Computed values

Compound; Symmetry; Functional; Remark; E − E(I4/mmm) [meV/atom]
PuGa; Pm-3m; LDA; doubtful; 135.1
CaO2; I41/amd; HSE12; doubtful: it includes the strain energy of another functional's geometry; 895.4
NbSn; R-3m; PET-OMat-S (machine-learned potential); -; 123.9
La4CoBi2; Cmmm; LDA; doubtful: it includes the strain energy of another functional's geometry; 36.63